DFT results

Task: estimate the DFT-r2SCAN result for Sr₃Hg₂ (space group P4/mbm).
Answer: CIELAB lightness L* 87, redness (a*) 2, b* (CIELAB color) -5 and C* 6

Task: estimate the DFT-r2SCAN result for La₂Mg₄RhPt (space group Amm2).
Answer: elastic stiffness C44 16.9 GPa, elastic stiffness C55 33.1 GPa and elastic stiffness C66 50.1 GPa

Task: estimate the r²SCAN+rVV10 shifted to the HSE06 gap result for B1 rubidium chloride.
Answer: threshold energy for direct absorption of 10 per micrometer 7.14 eV, α at 589 nm (direct transitions only) 0.00 per μm and ideal solar cell efficiency for a 0.5 μm thick absorber with direct absorption only 0.0 %

Q: What does r²SCAN+U give for Fe₅Ti₃O₁₂ (space group P1)?
A: The elastic stiffness C45 is -0.9 GPa, the elastic stiffness C46 is 0.1 GPa and the elastic stiffness C56 is 5.1 GPa.